compound	space group	method	ΔE_f [eV atom⁻¹]
ordered Sc0.8Ga0.2N	I-4m2	PET-OMAD-S+D3(BJ) (machine-learned potential)	-1.54